Simulation summary

DFT-r2SCAN gives Ca2MnPdSi [Cmcm] an energy of formation of -0.6 eV per atom.
r2SCAN+U predicts that Co2AsO6 [Pnnm] has a density of 5.81 g/cm³, an energy above competing phases of 85 meV/atom and a states at Fermi level of 0.24 per eV per atom.